We ran revTPSS on monteponite (CdO) and found that its calculated energy gap is 0.00 eV. In the lab, it shows an optical gap of 2.3 eV. We ran HSE06@PBE on ordered Ga0.5Al0.5As (P3m1) (biaxial ε∥ = +1.5%, (0001) plane) and found that its calculated energy gap is 1.34 eV.